Computed values

Calculations on K2SeBr6 in Fm-3m (+1% biaxial strain in the (001) plane, other dimensions held) with GGA-PBEsol (remark: doubtful) yield a hole mass (harmonic mean over directions) of 0.982 m_e.